DFT results

CAM-B3LYP gives Al1 Na1 Te2 (R-3m) a theoretical band gap of 3.45 eV.
Experiment gives unstrained Ba1 O6 Ta2 (orthorhombic) a band gap of 4.1 eV. HSE06 predicts that Ba1 O6 Ta2 (P-31m) ((0001) biaxial strain, ε = -0.8%) has a theoretical band gap of 5.89 eV.
PBEsol predicts that Cd1 Pb2 S3 (Immm) has a theoretical band gap of 0.42 eV.
HSE06 predicts that Ca1 Sc1 Zn4 (Pmmm) (+2% biaxial (001) strain at constant perpendicular cell length) has a theoretical band gap of 0.00 eV.